Calculated properties

Calculations on the (001) facet of K2 Pd3 Te4 (Fmmm) (13.5 Å film) with HSE06 hybrid DFT yield a theoretical bandgap of 0.98 eV.